Simulation summary

TaSn₂PtSe₈ (space group Pm) by HSE06+D3(BJ) => density of states within about 0.4 eV of the Fermi level 0.168 states/eV per atom
ZrTiFe2Ir2Al2 (space group P-4m2), Ru substituting for Fe, 1 in 8 by HSE (remark: doubtful: it includes the strain energy of another functional's geometry) => substitution energy -1.87 eV